First-principles data

Q: What does rev-vdW-DF2 give for Ir(C2H4) adsorbed on Ir(111)?
A: The shortest bond between an Ir atom of the adsorbate and an Ir atom of the surface is 2.45 Å, the adsorbate Ir–C bond length is 2.12 Å, the adsorbate C–H bond length is 1.09 Å and the length of the C–C bond in the adsorbed state is 1.43 Å.